crystal	method	remark	rate per path of hopping in the easiest direction (25 °C) [s⁻¹]
isolated Al adatom on Ti(0001) under 1.5% biaxial compressive strain	transition-state theory on r2SCAN+rVV10 with PBEsol's prefactor	not checked against measurements	1.4e+11